DFT results

compound  symmetry  functional  average distance between each P atom and its closest neighbour [Å]
NbP2  No. 12  DFT (r2SCAN)  2.398